DFT results

formula & space group & functional & rigidity modulus [GPa] & Young's modulus [GPa] \\
\hline
Cu4O3 & I41/amd & r2SCAN meta-GGA & 23 & 66 \\
Y8Ge5Sb & I-4 & r2SCAN meta-GGA & 42 & 104 \\
AlV3O9 & C2/c & r2SCAN meta-GGA & 35 & 85 \\
Ti$_2$Ge & P$\bar{6}$2m & r2SCAN meta-GGA & 81 & 205 \\
Sc$_2$NS & R$\bar{3}$m & r2SCAN meta-GGA & 105 & 255 \\
Ti$_2$TaTl & Fm$\bar{3}$m & r2SCAN meta-GGA & 54 & 142 \\
MnRh$_4$ & I4/m & r2SCAN meta-GGA & 123 & 314 \\
HfPt$_8$ & I4/mmm & r²SCAN+rVV10 & 92 & 249 \\